Calculated properties

Calculations on a freestanding Hf0.5Zr0.5O2 membrane with (011) faces and 8 cation layers, derived from the polar oIII polymorph (Pca2_1) (polar axis c, Hf and Zr in alternate planes, at +3% biaxial strain, with 1 × (OH⁻ added on the positive face and H⁺ added on the negative face) per 40 Å² cell) with PBEsol on r2SCAN+rVV10 geometries (remark: not checked against measurements; sensitive to the arrangement of H) yield an E_vac(P+ face) − E_vac(P− face) of 1.59 eV. Calculations on a freestanding HfO2 membrane with (111) faces and 5 cation layers, derived from the polar oIII polymorph (Pca2_1) (polar axis c, with 6 H2O taken up on each face per 45 Å² cell) with LDA on r2SCAN+rVV10 geometries (remark: not checked against measurements; some molecules are loosely bound and turn easily; sensitive to the arrangement of H) yield an E_vac(P+ face) − E_vac(P− face) of -2.81 eV.